Calculated properties

compound & space group & theory & electronic density of states near the Fermi level (within about 0.2 eV) [states/eV per atom] \\
\hline
Ti2NiAl & I4/mmm & optPBE-vdW & 1.149 \\